Computed values

Within DFT (r2SCAN), W2GaC (tungsten gallium carbide) in R3m, rhombohedral is found to have a calculated density of 14.26 g/cm^3, an average nearest-neighbour interatomic distance of 2.279 Å, a unit-cell edge length a of 2.990 Å and a ⟨d⟩ from the W site to its 3 NNs of 2.129 Å.

WS3 (tungsten sulfide) in P-421m, tetragonal was studied in DFT-PBEsol, where its calculated density equals 4.657 g/cm^3, its average nearest-neighbour interatomic distance equals 2.235 Å, its unit-cell edge length a equals 9.208 Å, its unit cell dimension c equals 4.711 Å and its mean first-shell distance ⟨R⟩ for the S site equals 2.299 Å.